Relaxed structures from a DFT study of interstitial O near the interface of amorphous HfO2 on amorphous In3GaZn2O8

They can include metastable forms and reference structures, such as a clean host or a free molecule. Learned potentials proposed many of the starting structures, and made any amorphous part.

A periodic cell (Ga10Hf40In30O161Zn20, charge -2), relaxed in HSE06:
261
Lattice="11 0 0 0 11 0 0 0 26.6804" pbc="T T T"
In 1.893 9.122 0.141
O 7.935 1.105 0.174
O 4.685 4.982 0.641
O 3.711 8.149 0.593
Ga 0.892 4.009 0.733
O 4.329 0.194 0.755
O 10.577 5.419 0.944
In 9.761 1.77 1.002
O 0.41 7.759 0.979
Zn 5.153 1.93 1.109
O 6.882 9.703 1.253
O 7.181 5.507 1.564
In 2.246 0.866 1.706
O 0.744 2.39 1.727
Zn 7.026 7.585 1.689
O 1.045 10.139 1.846
O 2.029 5.013 1.908
In 10.032 9.371 1.881
Zn 7.32 0.43 2.042
In 3.801 6.442 1.966
In 4.888 9.604 2.048
Zn 5.86 4.272 2.273
Ga 0.794 6.416 2.276
O 6.505 2.445 2.416
In 9.008 5.276 2.414
O 8.875 7.629 2.369
O 9.294 0.265 2.486
O 3.649 2.244 2.485
O 5.358 7.668 2.819
O 9.305 3.198 2.854
O 2.211 7.36 3.061
O 3.25 10.43 3.168
Zn 3.067 3.87 3.318
O 4.643 5.105 3.53
O 5.913 10.877 3.563
O 10.688 5.856 3.667
In 1.743 9.189 3.811
Zn 4.323 0.978 3.879
Zn 7.742 2.441 3.915
O 10.573 9.216 4.025
In 0.024 3.587 4.126
O 8.014 5.678 4.318
O 0.612 1.548 4.431
In 10.046 0.224 4.533
In 9.23 7.498 4.526
In 5.777 6.603 4.69
O 1.934 4.038 4.849
O 8.114 0.743 4.97
O 7.245 8.136 4.976
In 6.684 10.021 5.321
O 3.524 1.432 5.532
O 7.114 3.122 5.665
O 9.84 3.801 5.788
O 3.895 6.934 5.812
Ga 8.122 4.701 5.892
O 1.94 9.131 5.891
In 1.565 1.359 6.275
In 2.655 5.31 6.289
O 6.315 5.488 6.36
O 4.791 9.771 6.391
O 9.892 7.944 6.479
O 10.759 0.083 6.574
Ga 3.475 8.478 6.69
Zn 5.525 3.609 6.847
Ga 4.282 0.475 6.91
In 7.683 1.49 6.936
Zn 0.306 9.195 6.932
O 7.491 10.431 7.218
O 5.616 1.608 7.421
O 3.846 4.221 7.531
O 1.053 5.585 7.534
O 8.732 5.371 7.559
In 10.574 4.062 7.753
O 2.743 0.399 7.889
Ga 9.13 7.137 7.897
O 0.871 2.365 7.982
O 9.102 2.321 8.132
Zn 6.537 6.014 8.165
O 3.053 8.131 8.504
In 10.358 0.592 8.59
O 7.546 7.65 8.735
O 6.378 4.033 8.829
O 0.549 9.744 8.885
Zn 1.41 6.73 9.053
In 7.06 9.755 9.1
O 10.366 7.06 9.273
Zn 5.452 1.374 9.427
Zn 2.12 2.079 9.428
In 4.376 4.463 9.55
In 2.654 9.984 9.482
O 4.969 10.452 9.587
O 9.099 10.065 9.748
O 7.306 1.191 9.781
In 8.054 3.343 9.781
O 10.052 4.269 9.837
O 5.376 6.383 9.753
O 4.011 2.483 9.938
O 2.73 5.671 10.231
Ga 10.526 8.807 10.278
O 10.469 1.246 10.536
In 3.814 7.386 10.635
O 2.31 0.544 10.769
Ga 9.794 5.946 10.79
O 1.255 7.893 10.773
In 7.009 7.094 11.013
O 6.58 9.095 11.112
O 1.654 3.044 11.203
O 8.007 5.303 11.173
In 8.596 0.594 11.284
O 9.153 7.698 11.34
O 3.507 9.175 11.514
Ga 5.12 10.165 11.551
In 10.632 3.075 11.658
O 8.53 2.727 11.788
Zn 0.773 0.398 11.893
In 3.566 1.974 11.976
O 4.026 4.088 12.148
In 2.051 4.871 12.096
O 10.832 9.695 12.089
O 5.41 0.911 12.238
O 10.875 5.279 12.175
O 5.262 6.821 12.447
In 1.329 8.308 12.808
Zn 8.088 4.269 12.915
O 8.045 10.671 13.008
In 9.122 8.802 13.113
O 10.793 1.515 13.175
Ga 4.979 5.176 13.232
O 2.253 6.484 13.45
O 2.59 1.013 13.567
O 5.172 9.867 13.637
O 6.404 4.175 13.749
O 1.192 3.903 13.935
O 10.657 7.559 13.932
Zn 5.807 8.044 13.931
O 7.671 7.689 14.012
Hf 6.347 0.415 14.203
O 9.261 4.631 14.404
Hf 0.06 5.639 14.398
Zn 3.363 10.383 14.355
Zn 9.782 0.736 14.744
Hf 1.173 2.044 14.706
O 2.244 8.778 14.674
O 5.212 1.946 15.048
O 4.339 5.333 14.986
O 8.056 0.425 15.372
Hf 3.096 6.968 15.388
O 0.484 10.949 15.376
Zn 8.291 6.73 15.523
O 4.865 7.989 15.64
O 10.425 2.431 15.696
Hf 5.846 3.908 15.723
O 1.497 5.841 15.949
O 2.461 2.439 16.226
O 5.824 10.776 16.157
O 7.502 2.799 16.328
O 10.007 5.977 16.266
O 3.099 10.768 16.292
Hf 9.252 3.907 16.426
O 6.993 5.435 16.358
Hf 1.362 9.732 16.658
Hf 4.338 1.262 16.827
O 7.607 7.936 17.016
Hf 5.772 8.929 17.182
Hf 7.765 0.917 17.305
O 4.746 3.388 17.309
O 2.49 7.849 17.276
O 10.789 8.305 17.35
O 0.066 4.094 17.623
O 9.444 10.684 17.622
Hf 0.619 6.435 17.717
Hf 1.935 3.319 17.926
O 8.583 4.629 18.225
O 5.934 1.263 18.312
O 9.175 2.045 18.296
Hf 7.061 6.024 18.335
Hf 9.016 8.807 18.299
O 5.284 7.375 18.398
O 1.274 10.67 18.434
O 4.469 9.868 18.528
O 7.192 10.014 18.484
O 3.349 1.923 18.653
O 2.138 5.162 18.724
O 0.849 2.096 19.1
Hf 10.443 0.537 19.228
O 5.957 4.829 19.338
Hf 5.251 2.998 19.435
Hf 3.57 8.11 19.384
Hf 9.984 3.653 19.468
O 10.631 5.845 19.507
O 8.328 7.187 19.471
O 1.461 7.685 19.689
O 10.023 9.486 19.905
Hf 2.477 0.638 20.018
Hf 5.874 10.652 20.023
O 6.785 2.439 20.557
O 3.575 6.511 20.619
O 4.486 0.978 20.686
O 9.8 1.912 20.739
Hf 1.48 5.767 20.667
O 2.681 9.679 20.725
O 8.677 4.456 20.789
O 0.633 0.162 20.947
O 5.036 8.988 20.912
O 0.478 3.964 20.991
O 4.256 3.659 21.1
Hf 9.267 6.32 21.157
Hf 0.63 9.056 21.207
O 7.323 10.55 21.341
O 2.282 1.886 21.631
O 0.074 6.998 21.815
Hf 0.326 2.089 22.054
Hf 7.432 3.446 22.098
O 7.98 7.555 22.092
Hf 4.422 5.449 22.177
O 6.425 5.22 22.423
Hf 4.117 2.121 22.601
O 2.235 5.558 22.552
Hf 3.854 9.187 22.574
O 10.107 9.547 22.638
Hf 8.065 9.449 22.732
O 1.911 8.568 22.811
O 4.27 0.056 23.142
O 8.92 5.357 23.104
O 4.309 7.288 23.241
O 6.104 2.255 23.267
O 8.693 2.613 23.496
O 4.064 4.035 23.59
O 0.476 0.624 23.657
O 0.301 3.194 23.763
Hf 7.486 6.622 23.928
Hf 1.645 6.83 23.916
O 6.519 8.613 24.03
O 3.049 1.834 24.393
O 8.404 10.786 24.366
Hf 9.612 4.157 24.642
O 8.908 8.159 24.566
Hf 10.383 10.174 24.644
O 0.093 5.924 24.816
O 5.805 5.783 24.93
O 3.721 9.27 24.866
Hf 7.242 1.751 24.971
Hf 1.052 1.864 25.196
O 0.639 8.53 25.172
Hf 4.066 0.271 25.278
O 3.022 6.243 25.303
O 6.07 0.014 25.358
Hf 4.696 7.523 25.352
O 7.863 3.537 25.635
Hf 3.965 4.14 25.58
O 8.589 5.909 25.615
O 5.222 2.526 25.93
Hf 7.388 9.546 25.911
O 10.669 0.59 26.071
Hf 10.117 7.193 26.059
O 2.168 0.218 26.211
O 10.584 3.171 26.208
O 2.193 3.464 26.19
Zn 6.892 5.025 26.417
O 6.41 7.816 26.436
O 9.379 9.24 26.596

A periodic cell (Ga10Hf40In30O161Zn20, charge -2), relaxed in HSE06:
261
Lattice="11 0 0 0 11 0 0 0 26.6804" pbc="T T T"
O 7.93 1.069 0.132
In 1.779 9.149 0.173
O 4.387 5.733 0.321
O 4.405 0.286 0.718
O 3.61 8.298 0.689
Ga 0.869 4.037 0.784
In 9.709 1.798 0.985
O 10.573 5.399 0.984
O 0.367 7.804 0.998
Zn 5.092 2.024 1.135
O 6.824 9.665 1.143
Zn 6.879 7.443 1.398
O 7.027 5.335 1.482
O 8.832 7.451 1.571
In 2.179 0.899 1.727
In 9.877 9.371 1.824
O 0.681 2.476 1.891
O 0.894 10.212 1.888
Zn 7.242 0.408 1.96
O 1.98 5.057 1.977
In 4.862 9.621 1.997
In 3.7 6.533 2.082
In 8.923 5.295 2.314
Ga 0.71 6.459 2.288
O 9.2 0.272 2.491
O 3.598 2.247 2.516
O 6.458 2.343 2.528
Zn 5.982 4.185 2.559
O 9.224 3.199 2.8
O 5.386 7.655 2.771
O 2.106 7.391 3.141
O 3.197 10.451 3.077
Zn 3.008 3.878 3.306
O 4.61 5.086 3.503
O 5.869 10.815 3.542
O 10.51 6.036 3.633
In 1.625 9.271 3.722
Zn 4.294 0.945 3.875
Zn 7.774 2.365 3.946
O 10.369 9.107 3.932
In 0.018 3.348 4.005
O 7.915 5.643 4.24
O 0.603 1.335 4.416
In 9.955 0.108 4.538
In 9.259 7.403 4.65
In 5.789 6.621 4.653
O 1.836 4.021 4.8
O 7.312 8.14 4.867
O 8.061 0.706 5.008
In 6.654 9.988 5.293
O 3.48 1.349 5.541
O 7.084 3.105 5.68
O 9.835 3.738 5.664
O 3.832 6.929 5.686
Ga 8.117 4.662 5.84
O 1.861 9.273 5.787
In 2.612 5.287 6.229
In 1.532 1.128 6.28
O 6.33 5.538 6.346
O 4.759 9.721 6.332
Ga 3.375 8.48 6.55
O 9.901 7.898 6.558
O 10.656 10.992 6.573
Ga 4.267 0.414 6.92
Zn 5.525 3.612 6.85
In 7.632 1.442 6.973
Zn 0.316 9.145 6.988
O 7.423 10.373 7.215
O 5.573 1.587 7.418
O 3.855 4.272 7.49
O 8.794 5.292 7.486
O 1.041 5.509 7.516
In 10.585 3.971 7.672
O 2.748 0.281 7.93
Ga 9.151 7.026 7.944
O 0.856 2.244 7.95
O 9.094 2.304 8.091
Zn 6.39 6.041 8.17
O 2.864 8.095 8.288
In 10.314 0.557 8.584
O 6.348 4.074 8.816
O 7.545 7.548 8.751
O 0.498 9.735 8.893
Zn 1.488 6.714 9.002
In 7.037 9.653 9.088
O 10.409 7.005 9.297
Zn 5.434 1.322 9.424
Zn 2.137 1.923 9.381
In 4.32 4.456 9.531
In 2.639 9.784 9.534
O 5.026 10.392 9.588
O 7.302 1.249 9.741
O 9.045 10.026 9.744
In 8.038 3.352 9.753
O 10.051 4.221 9.805
O 5.281 6.405 9.832
O 3.995 2.453 9.903
O 2.677 5.625 10.258
Ga 10.512 8.779 10.27
O 10.435 1.177 10.535
O 1.323 7.982 10.732
O 2.326 0.434 10.758
Ga 9.81 5.887 10.786
In 7.011 7.037 10.99
In 3.781 7.16 11.133
O 1.653 2.945 11.197
O 8.017 5.252 11.173
O 6.647 9.053 11.156
In 8.531 0.567 11.261
O 9.168 7.645 11.336
O 3.58 9.127 11.529
Ga 5.171 10.114 11.549
In 10.617 3.009 11.601
O 8.522 2.692 11.774
Zn 0.77 0.364 11.869
In 3.573 1.907 11.94
O 4.044 4.042 12.14
In 2.038 4.761 12.12
O 10.813 9.664 12.092
O 5.431 0.869 12.229
O 10.88 5.215 12.177
O 5.41 6.729 12.547
In 1.321 8.287 12.795
Zn 8.052 4.194 12.917
O 8.066 10.674 13.027
In 9.127 8.779 13.093
O 10.83 1.496 13.17
O 2.609 6.567 13.168
Ga 4.975 5.083 13.291
O 2.622 0.991 13.568
O 5.213 9.84 13.665
O 6.396 4.081 13.804
O 10.697 7.466 13.869
O 1.23 3.905 13.956
Zn 5.877 8.032 13.985
O 7.736 7.713 14.093
Hf 6.366 0.402 14.23
Zn 3.385 10.356 14.345
O 9.206 4.561 14.426
Hf 10.973 5.552 14.389
O 2.253 8.751 14.633
Zn 9.803 0.716 14.726
Hf 1.2 2.006 14.71
O 4.328 5.29 15.025
O 5.218 1.911 15.097
O 8.083 0.431 15.393
Hf 3.131 6.986 15.358
O 0.51 10.933 15.388
Zn 8.295 6.707 15.585
O 10.454 2.422 15.681
O 4.898 7.963 15.669
Hf 5.84 3.881 15.789
O 1.483 5.892 15.819
O 2.471 2.376 16.244
O 5.863 10.753 16.183
O 10.007 5.93 16.26
O 3.13 10.714 16.289
O 7.497 2.785 16.386
O 6.975 5.427 16.395
Hf 9.263 3.85 16.469
Hf 1.384 9.719 16.698
Hf 4.358 1.203 16.869
O 7.646 7.916 17.062
O 2.474 7.823 17.229
Hf 5.814 8.914 17.212
Hf 7.801 0.9 17.332
O 4.693 3.362 17.343
O 10.802 8.278 17.369
O 0.14 4.105 17.609
Hf 0.655 6.403 17.666
O 9.483 10.683 17.662
Hf 2.019 3.306 17.935
O 8.638 4.646 18.241
O 5.973 1.256 18.348
O 9.244 2.075 18.257
Hf 7.096 6.023 18.367
O 5.325 7.385 18.442
Hf 9.057 8.801 18.351
O 4.508 9.882 18.529
O 7.227 10.005 18.488
O 1.31 10.672 18.46
O 3.383 1.877 18.686
O 2.189 5.182 18.696
O 0.904 2.121 19.116
Hf 10.499 0.557 19.242
O 5.98 4.805 19.312
Hf 5.274 2.987 19.487
Hf 10.055 3.678 19.474
O 10.693 5.882 19.511
O 8.365 7.187 19.506
Hf 3.647 8.141 19.47
O 1.544 7.724 19.754
O 10.073 9.488 19.949
Hf 5.907 10.67 20.03
Hf 2.521 0.661 20.099
O 6.831 2.478 20.587
O 3.646 6.509 20.647
O 4.538 1 20.738
O 9.855 1.937 20.718
Hf 1.539 5.791 20.651
O 8.734 4.479 20.789
O 2.748 9.719 20.761
O 5.088 8.996 20.924
O 0.666 0.189 20.979
O 0.521 3.989 21.007
O 4.303 3.655 21.15
Hf 9.293 6.337 21.198
Hf 0.714 9.098 21.241
O 7.419 10.609 21.259
O 2.312 1.905 21.716
O 0.109 7.002 21.885
Hf 0.336 2.138 22.096
Hf 7.465 3.529 22.103
O 8.007 7.578 22.088
Hf 4.41 5.47 22.258
O 6.418 5.261 22.398
O 2.235 5.63 22.54
Hf 8.142 9.484 22.648
Hf 4.159 2.126 22.674
Hf 3.975 9.136 22.672
O 10.218 9.53 22.697
O 1.998 8.574 22.834
O 8.84 5.395 23.125
O 4.257 0.048 23.174
O 6.16 2.332 23.34
O 4.54 7.278 23.31
O 8.814 2.647 23.391
O 3.977 4.018 23.613
O 0.529 0.682 23.686
O 0.382 3.269 23.8
Hf 1.362 6.865 23.839
O 6.595 8.901 23.835
Hf 7.354 6.709 23.956
O 8.473 10.878 24.291
O 3.175 1.837 24.548
O 8.808 8.181 24.607
Hf 9.644 4.239 24.652
Hf 10.421 10.22 24.67
Hf 7.451 1.704 24.841
O 5.718 5.692 24.897
O 10.908 5.967 24.9
O 3.76 9.195 24.904
O 2.769 6.261 25.119
Hf 1.093 1.919 25.224
O 0.573 8.551 25.183
Hf 4.052 0.15 25.306
O 6.071 0.188 25.302
Hf 4.506 7.326 25.534
O 8.033 3.438 25.622
Hf 3.864 4.293 25.584
O 8.434 5.901 25.623
Hf 7.357 9.628 25.787
O 10.704 0.67 26.09
O 10.628 3.189 26.235
Hf 9.881 7.249 26.192
O 6.393 7.851 26.157
O 2.156 0.203 26.285
O 5.319 3.145 26.304
O 2.208 3.439 26.324
Zn 6.759 4.729 26.331
O 9.371 9.42 26.5

A periodic cell (Ga10Hf40In30O160Zn20), relaxed in r2SCAN:
260
Lattice="11 0 0 0 11 0 0 0 26.6804" pbc="T T T"
O 7.895 0.944 0.019
In 1.812 9.24 0.272
O 5.135 10.867 0.49
O 4.561 4.968 0.617
O 3.525 8.103 0.639
Ga 0.853 4.101 0.725
O 10.475 5.412 0.861
In 9.617 1.856 0.969
Zn 5.092 1.748 1.094
O 0.428 7.757 1.13
O 7.11 5.455 1.5
O 7.487 9.615 1.492
Zn 7.025 7.533 1.655
In 9.711 9.397 1.816
O 0.587 2.644 1.899
O 1.966 5.051 1.95
O 0.772 10.179 1.878
In 1.849 0.962 2.035
In 3.728 6.385 2.011
In 4.849 9.445 1.969
Zn 5.782 4.187 2.131
Zn 7.258 0.411 2.233
O 8.911 7.441 2.218
O 3.581 2.125 2.387
O 6.437 2.349 2.385
In 8.942 5.238 2.409
Ga 0.8 6.458 2.439
O 9.279 0.4 2.467
O 9.149 3.171 2.784
O 5.347 7.578 2.781
O 3.15 10.381 2.933
O 2.219 7.346 3.234
Zn 3.098 3.761 3.333
O 4.631 4.997 3.499
O 5.82 10.716 3.497
O 10.647 5.771 3.688
Zn 4.273 0.837 3.804
In 1.608 9.216 3.782
Zn 7.659 2.46 3.917
In 0.019 3.462 3.991
O 10.405 9.167 3.957
O 0.744 1.306 4.218
O 7.967 5.622 4.294
In 9.98 0.191 4.516
In 9.211 7.436 4.521
In 5.764 6.524 4.675
O 1.921 3.86 4.841
O 8.013 0.697 4.906
O 7.23 8.082 4.886
In 6.653 9.95 5.314
O 3.541 1.361 5.446
O 7.078 3.087 5.664
O 9.834 3.639 5.68
O 3.874 6.881 5.77
O 1.903 9.177 5.845
Ga 8.126 4.637 5.867
In 1.575 1.334 6.202
In 2.64 5.235 6.246
O 4.763 9.719 6.347
O 6.32 5.457 6.367
O 10.732 0.11 6.509
O 9.878 7.946 6.462
Ga 3.426 8.435 6.628
Ga 4.275 0.434 6.874
In 7.664 1.439 6.933
Zn 5.513 3.58 6.864
Zn 0.28 9.198 6.92
O 7.502 10.368 7.191
O 5.597 1.567 7.407
O 3.821 4.165 7.524
O 8.804 5.329 7.474
O 1.025 5.571 7.459
In 10.576 4.02 7.691
O 2.733 0.384 7.845
O 0.876 2.332 7.932
Ga 9.139 7.101 7.877
O 9.091 2.324 8.1
Zn 6.474 6.034 8.154
O 3.008 8.1 8.441
In 10.36 0.599 8.563
O 7.553 7.602 8.723
O 6.368 4.04 8.8
O 0.535 9.75 8.834
Zn 1.41 6.714 8.987
In 7.057 9.723 9.093
O 10.387 7.048 9.246
Zn 5.437 1.327 9.418
Zn 2.126 2.06 9.386
In 2.643 9.956 9.454
In 4.367 4.447 9.564
O 4.941 10.402 9.585
O 7.298 1.155 9.722
O 9.1 10.049 9.727
In 8.044 3.346 9.765
O 10.061 4.262 9.807
O 5.356 6.394 9.753
O 4.01 2.446 9.908
O 2.694 5.658 10.187
Ga 10.529 8.8 10.251
O 10.465 1.244 10.516
In 3.773 7.381 10.642
O 2.303 0.528 10.739
O 1.295 7.926 10.723
Ga 9.804 5.937 10.769
In 7.01 7.087 11.024
O 6.612 9.11 11.131
O 1.67 3.029 11.185
O 8.011 5.283 11.158
In 8.581 0.576 11.261
O 9.168 7.686 11.325
In 10.631 3.075 11.627
O 3.495 9.17 11.571
Ga 5.121 10.147 11.564
O 8.514 2.71 11.778
Zn 0.771 0.401 11.864
In 3.569 1.962 11.956
O 4.063 4.103 12.086
In 2.059 4.871 12.078
O 10.839 9.7 12.062
O 5.429 0.907 12.229
O 10.884 5.282 12.167
O 5.272 6.839 12.451
In 1.382 8.351 12.782
Zn 8.11 4.264 12.905
O 8.07 10.692 13.032
In 9.144 8.805 13.107
O 10.808 1.518 13.162
Ga 5 5.178 13.208
O 2.284 6.504 13.432
O 2.606 1.009 13.573
O 5.19 9.866 13.651
O 6.429 4.188 13.753
O 1.221 3.918 13.933
O 10.698 7.579 13.922
Zn 5.822 8.042 13.947
O 7.685 7.682 14.008
Hf 6.365 0.424 14.199
O 9.275 4.652 14.397
Hf 0.081 5.662 14.38
Zn 3.384 10.386 14.353
Zn 9.78 0.74 14.696
Hf 1.183 2.06 14.69
O 2.257 8.791 14.705
O 4.348 5.338 14.967
O 5.231 1.968 15.052
O 8.077 0.442 15.395
Hf 3.126 6.979 15.378
O 0.476 10.959 15.381
Zn 8.316 6.75 15.526
O 10.432 2.442 15.691
Hf 5.855 3.936 15.719
O 4.893 7.997 15.667
O 1.528 5.858 15.949
O 2.473 2.442 16.217
O 5.831 10.781 16.153
O 7.519 2.835 16.347
O 10.032 6.005 16.262
O 3.106 10.776 16.302
Hf 9.277 3.926 16.406
O 6.995 5.473 16.363
Hf 1.365 9.762 16.654
Hf 4.349 1.267 16.809
O 7.648 7.971 17.032
Hf 5.812 8.96 17.189
Hf 7.801 0.954 17.313
O 4.721 3.441 17.314
O 2.52 7.855 17.326
O 10.811 8.324 17.38
O 0.106 4.127 17.621
Hf 0.638 6.454 17.699
O 9.493 10.707 17.659
Hf 1.981 3.345 17.911
O 8.623 4.663 18.221
O 5.944 1.302 18.282
O 9.213 2.077 18.311
Hf 7.087 6.045 18.335
Hf 9.043 8.833 18.327
O 5.308 7.407 18.419
O 4.497 9.916 18.542
O 7.232 10.059 18.512
O 1.293 10.689 18.47
O 3.36 1.932 18.651
O 2.178 5.186 18.751
O 0.872 2.14 19.125
Hf 10.472 0.567 19.251
Hf 3.582 8.163 19.327
Hf 5.247 3.028 19.396
Hf 10.028 3.688 19.45
O 5.996 4.848 19.362
O 10.672 5.882 19.528
O 8.351 7.207 19.489
O 1.466 7.726 19.742
Hf 2.504 0.668 20.033
O 10.027 9.489 19.996
Hf 5.933 10.74 20.037
O 6.82 2.418 20.48
O 3.618 6.613 20.644
O 4.514 1.056 20.691
Hf 1.527 5.788 20.663
O 2.726 9.706 20.736
O 9.812 1.955 20.762
O 8.712 4.516 20.768
O 5.13 9.098 20.945
O 0.65 0.182 21.006
O 0.494 4.004 21.044
O 4.273 3.721 21.087
Hf 9.312 6.369 21.147
Hf 0.702 9.069 21.214
O 7.375 10.684 21.39
O 2.299 1.945 21.643
O 0.124 6.989 21.901
Hf 7.485 3.432 21.989
Hf 0.347 2.14 22.068
O 8.043 7.639 22.109
Hf 4.436 5.505 22.157
O 6.442 5.194 22.391
Hf 4.127 2.187 22.581
O 2.313 5.622 22.556
Hf 3.922 9.204 22.57
Hf 8.184 9.566 22.722
O 1.997 8.555 22.84
O 10.201 9.408 22.818
O 4.172 0.112 23.107
O 8.9 5.397 23.111
O 6.148 2.335 23.211
O 4.777 7.383 23.251
O 8.784 2.627 23.398
O 4.106 4.088 23.59
O 0.585 0.661 23.727
O 0.373 3.23 23.805
Hf 7.306 6.576 23.773
Hf 1.501 6.844 23.877
O 7.235 8.602 24.295
O 8.609 10.903 24.334
O 3.115 1.923 24.462
Hf 9.685 4.18 24.567
Hf 10.5 10.251 24.716
Hf 7.359 1.765 24.799
O 3.86 9.287 24.834
O 6.172 0.073 24.863
O 0.017 5.89 24.859
O 5.79 5.822 25.039
Hf 4.19 0.292 25.244
O 2.927 6.301 25.195
Hf 1.144 1.895 25.265
O 0.644 8.486 25.255
O 8.487 6.291 25.513
Hf 4.568 7.492 25.455
O 7.968 3.575 25.593
Hf 3.982 4.029 25.578
O 5.227 2.441 25.95
Hf 7.28 9.843 26.103
O 10.844 0.561 26.227
O 10.584 3.131 26.202
O 2.163 3.515 26.234
Zn 7.016 5.074 26.345
Hf 10.198 7.094 26.275
O 9.315 9.059 26.256
O 2.435 0.32 26.484
O 6.094 8.187 26.633
